DFT results

Within r2SCAN+rVV10, the reaction BCl3(g) → BCl2* + Cl* (dissociative adsorption) at two bonded surface atoms (bare Si and bare Si) on otherwise H-covered Si(110) (1.25 nm² cell) is found to have a transition-state interatomic distance of the B–Si bond made in the reaction of 3.15 Å, a transition-state interatomic distance of the Cl–Si bond made in the reaction of 2.83 Å, a R(B-Cl) in the transition-state geometry, bond broken of 1.80 Å and a lower bound on the imaginary mode frequency at the first-order saddle point of 110 1/cm.

An O atom (bonded to 2 In and 2 Ga; to 2 In and 1 Ga without the defect; 2.94 Å from the defect) at an O vacancy holding one H (charge -1; as H on metal; the missing O was bonded to 1 In, 1 Ga and 1 Zn; nearest metals Ga at 1.7 Å, Zn at 1.9 Å, Zn at 2.9 Å, In at 3.2 Å and In at 3.6 Å) in amorphous InGaZnO$_{4}$ with a low mass density of 5.24 g cm⁻³ was studied in HSE06 on r2SCAN geometries (remark: such values missed their lab check; a learned potential made the glass; it may ionize in a larger cell; metals trap two of the electrons, and in HSE06 such forms are almost never as stable as charge +1), where its ¹⁷O quadrupolar coupling constant C_Q equals 2.19 MHz.

Within PBE0-D3(BJ)//ωB97X-D3(BJ), the gas-phase dissociation Zn(OEt)2 → Zn(OEt) + OEt (remark: not checked against measurements; a structure keeps a stray imaginary mode) is found to have a 0 K bond dissociation energy of 3.33 eV.

Within harmonic transition-state theory on optB88-vdW//rev-vdW-DF2, the conversion of adsorbed CH$_{3}$C and adsorbed oxygen into adsorbed CH$_{2}$C and adsorbed OH on Ru(10$\bar{1}$1) (remark: the same calculation in rev-vdW-DF2 missed its lab check on barriers) is found to have a lg(k$_{f}$/s⁻¹) at 200 °C, site-normalised, unit coverages of -2.0, a lg(k$_{f}$/s⁻¹) at 300 °C, site-normalised, unit coverages of 0.5, a lg(k$_{f}$/s⁻¹) at 400 °C, site-normalised, unit coverages of 2.4 and a lg(k$_{rev}$/s⁻¹) at 300 °C, site-normalised, unit coverages of 6.6.

Within HISS, N_O in amorphous Ga-Zn oxide (Ga:Zn = 1:1) (at an O position whose bonds measured 1.83 and 1.84 Å to Ga and 1.98 Å to Zn before the defect was introduced) (remark: a learned potential made the glass; not checked against measurements, and a related check on crystals missed; a single hole may be bound too weakly; one site in one model) is found to have an effective correlation energy U_eff of 1.72 eV.

An O atom (neighbours Zn at 1.90 Å (which has 4 O), Zn at 1.94 Å (4 O), In at 2.08 Å (4 O); 3.11 Å from the defect) at an O vacancy (charge +1; the missing O was bonded to 3 In; nearest metals In at 2.1 Å, In at 2.2 Å, In at 2.6 Å, In at 3.3 Å and Zn at 3.5 Å) in amorphous multicomponent oxide with In, Ga and Zn cations in a mole ratio of 2:1:2 was studied in HSE06 on r2SCAN geometries (remark: a learned potential made the glass; this form is never the stable one in HSE06), where its s-like net spin within the atom's PAW radius equals 0.006 electrons and its p component of the local spin magnetization in the PAW sphere equals 0.049 electrons.

Within RPBE//rev-vdW-DF2, CH$_{3}$-covered Si-terminated IrSi(011) (cell axes b < a < c) (cell cross-section 1.57 nm^2) (remark: not checked against measurements; the surface itself rearranges; a forced packing, past saturation) is found to have a ΔE$_{ads}$ per adsorbate (mean, 12.7 nm^-2, negative = exothermic) of -0.79 eV.

the reaction MoCp(CO)2* → MoCp(CO)* + CO* on Mo(321) was studied in r2SCAN+rVV10//rev-vdW-DF2 (remark: this method puts whole depositions too far uphill), where its reaction energy with each species adsorbed separately equals -0.35 eV.

Within r2SCAN+rVV10, a free-standing (001) film of 4 cation layers cut from polar orthorhombic (Pca21) ZrO2 (polar axis c, with 1 × (OH⁻ added on the positive face and H⁺ added on the negative face) per 27 Å² cell) (remark: not checked against measurements) is found to have an eff. coordination no., cation layer 1 from the positive-polarization side of 5.5, an eff. coordination no., cation layer 2 from the positive-polarization side of 6.8, an eff. coordination no., cation layer 3 from the positive-polarization side of 6.6 and an eff. coordination no., cation layer 4 from the positive-polarization side of 5.7.

Within r2SCAN+rVV10//rev-vdW-DF2, the loss of one H atom from adsorbed SiHF$_{3}$ to the Si/Ti-terminated Ti$_{5}$Si$_{3}$(0001) surface, leaving SiF$_{3}$* and H* (remark: not checked against measurements; run without spin, with rev-vdW-DF2's change with spin added; the program warned about an electronic state) is found to have a reaction energy with each species adsorbed separately of -1.05 eV.

Within ωB97M-V/SMD//B3LYP-D4, rupture of the Si–Ge linkage of SiH$_{2}$(GeH$_{3}$)-GeH$_{3}$ (a molecular model of SiGe) on attack by HF together with CH3COOH in water (3 additional explicit water molecules, 1 M preassociated etchant, associative pathway) (remark: this method missed its lab check) is found to have a ΔG(separated reactants → reactant complex) at 25 °C of 38.0 kJ mol⁻¹, a Gibbs energy change at 25 °C on going from the separated reactants to transition state 1 (Si-F formation accompanied by 2 H transfers) of 75.7 kJ mol⁻¹, a Gibbs free energy of the first intermediate (adduct) relative to the separated reactants at 25 °C of 74.2 kJ mol⁻¹, a Gibbs free energy change at 25 °C from the separated reactants to the second intermediate, with the bond broken and a new group bonded to the central atom of 89.8 kJ mol⁻¹ and a Gibbs free energy of the product complex relative to the separated reactants at 25 °C of -42.6 kJ mol⁻¹.

Within rev-vdW-DF2, outward hopping of atomic hydrogen at Si-terminated tetragonal MoSi$_{2}$(112) (1.2 H/nm², subsurface (≤ 2.15 Å deep) → surface, most stable site of each) (remark: not checked against measurements) is found to have an overall barrier height excluding zero-point energy of 0.47 eV, a ΔE$_{ZPE}$ (transition state minus initial state) of -0.03 eV and a pre-exponential factor k$_{0}$ of the rate coefficient at 300 °C of 9.8e+12 s⁻¹.